At the rev-vdW-DF2 level, a sodium dopant on an indium site (6-fold site) in In3Se4 (space group R-3m) (1 in 12) (remark: doubtful: it includes the strain energy of another functional's geometry) shows a substitution energy of -1.01 eV. At the DFT-HSE06 level, a mercury dopant on a gallium site in GaNi3Zn3 (space group R-3m) (1 in 4) shows a substitution energy of 0.94 eV. At the DFT-PBEsol level, a calcium dopant on a tin site in SnTa3 (space group Pm-3n) (1 in 8) shows an electronic DOS in a window of about ±0.4 eV centered on the Fermi energy of 0.949 states/eV per atom. According to DFT-HSE06, an aluminum dopant on a gallium site (5-fold site) in Au7Ga4Y3 (space group P-1) (1 in 8) has an electronic DOS in a window of about ±0.4 eV centered on the Fermi energy of 0.390 states/eV per atom. According to r2SCAN+D3(BJ), a two-dimensional (2D) nanosheet of Mo2NbSe4Te2 (space group Cm) (2 layers) has an electron work function of 5.42 eV. At the DFT-PBEsol level, the (100) face of BaGaIr2Sn (space group P4/nmm) (8.9 Å film) shows an electronic DOS in a window of about ±0.2 eV centered on the Fermi energy of 0.532 states/eV per atom. According to DFT-PBEsol, a neutral vacancy on the arsenic sublattice (next to 1 Al and 3 Ga) in Al2As3Ga (space group P3m1) (24-atom cell, from the pure elements) has a defect formation enthalpy ΔH_f of 3.05 eV. At the HISS level, a two-dimensional (2D) nanosheet of S5Se5Sn3Zr2 (space group Cm) (1 layer) shows a calculated minimum direct band gap of 1.805 eV. At the DFT-r2SCAN level, the (001) face of Ga3Sr2 (space group Cmcm) (8.6 Å film) shows an electron work function of 3.06 eV. At the DFT-HSE06 level, neutral antisite titanium on the aluminum sublattice in AlN2Ti (space group I-42d) (32-atom cell, from the pure elements) (remark: doubtful: it includes the strain energy of another functional's geometry) shows a defect formation enthalpy ΔH_f of -1.40 eV. According to evGW0@r2SCAN, BeCl3Rb (space group C2/m) has a calculated widest band gap in the vicinity of the Fermi level of 8.690 eV and a calculated energy gap between occupied and unoccupied states of 8.690 eV. At the CAM-B3LYP level, a selenium dopant on an oxygen site (next to 1 Al) in C3A (space group I4/mmm) (1 in 30) shows a calculated widest band gap in the vicinity of the Fermi level of 7.527 eV and a calculated energy gap between occupied and unoccupied states of 7.527 eV. According to DFT-r2SCAN, a tellurium dopant on a selenium site in a sheet of H2S2SeTh2 (1 in 4) has a substitution energy of 1.06 eV. According to DFT-PBEsol, a gold dopant on a silver site (next to 10 Ag) in Ag5Sc (space group P4/mmm) (1 in 20) has an electronic DOS in a window of about ±0.4 eV centered on the Fermi energy of 0.444 states/eV per atom. According to DFT-PBEsol, a thin (001)-oriented layer of Pd2Te (about 12 Å thick, with Ag for the outermost Pd) has an average distance from each atom to its closest neighbor of 2.746 Å, a vertical height h between the lowest and highest atoms of 11.29 Å and a nearest-neighbor distance between a substituted site and the rest of the film of 2.849 Å. According to rMS-RPBEl, a gallium dopant on a silicon site (5-fold site) in IrSi3Y (space group I4mm) (1 in 15) has an electronic DOS in a window of about ±0.4 eV centered on the Fermi energy of 0.273 states/eV per atom.